Computed values

(101) surface of α-cristobalite SiO2 with 4.9 fluorine atoms per square nanometer, etch step (*O)3SiF + H2O(g) → (*O)2SiF(OH) + *OH (H2O breaking the Si-O back bond), 1.63 nm² cell | r2SCAN+rVV10 | ΔE_ZPE, adsorbed reactant to TS: -0.06 eV | ΔE_ZPE of the transition state vs. separated reactants: 0.00 eV | zero-point vibrational energy (ZPVE) correction to the pre-reaction adsorption energy: 0.06 eV | ZPE correction to the reaction energy (separated reactants → product): 0.10 eV